Calculated properties

When K3As (#194) is calculated with HSE06 hybrid DFT, the theoretical min. direct gap is 0.79 eV.
We ran HSE06 hybrid DFT on BaTh2O2N2 (#166) and found that its theoretical min. direct gap is 2.14 eV.
When Be4As2S (#115) is calculated with HSE06 hybrid DFT, the theoretical min. direct gap is 1.27 eV.
We ran HSE06 hybrid DFT on ZnFe2Te4 (#82) and found that its theoretical min. direct gap is 1.29 eV and its theoretical band gap with SOC is 1.06 eV.
We ran r2SCAN meta-GGA on Sr3Ca2HgO6 (#12) (ISPIN = 1) and found that its theoretical min. direct gap is 2.29 eV.
When GeTeSe (I41/a) is calculated with r²SCAN+rVV10, the theoretical min. direct gap is 1.34 eV.
We ran HSE06 hybrid DFT on Ni2PdF6 (P42/mnm) and found that its theoretical min. direct gap is 3.95 eV, its density ρ is 5.11 g/cm3 and its decomposition energy ΔEd (compound minus competing phases) is 12 meV atom⁻¹.
We ran HSE06 hybrid DFT on Ca4MgCdNiS7 (#160) and found that its theoretical min. direct gap is 2.66 eV.
We ran HSE06 hybrid DFT on Sr2ZnCoO4 (#152) and found that its theoretical min. direct gap is 2.89 eV and its density ρ is 4.95 g/cm3.
Experimentally, Ag2Cu2O3 (I41/amd) has an optical gap of 2.2 eV (direct, RF sputtered film). When Ag2Cu2O3 (I41/amd) is calculated with r²SCAN+U, the theoretical min. direct gap is 1.28 eV.
We ran HSE06 hybrid DFT on La6Gd2O11 (Pm) and found that its theoretical min. direct gap is 1.55 eV.
We ran HSE06 hybrid DFT on Na3La9Gd4Ru4I20 (#1) and found that its theoretical min. direct gap is 0.57 eV.
When GaAl2V3O12 (P-1) is calculated with HSE06 hybrid DFT, the theoretical min. direct gap is 4.90 eV, the density ρ is 3.61 g/cm3 and the decomposition energy ΔEd (compound minus competing phases) is 13 meV atom⁻¹.
When Hg3(BH4)2Te2 (#199) is calculated with HSE06 hybrid DFT, the theoretical min. direct gap is 3.38 eV.
Experimentally, MgGeP2 (sphalerite, F-43m) has a band gap of 2.0 eV. We ran HSE06 hybrid DFT on MgGeP2 (Pna21) and found that its theoretical min. direct gap is 2.38 eV.
We ran r²SCAN+U on Co2O(PO4) (#15) and found that its theoretical min. direct gap is 1.27 eV.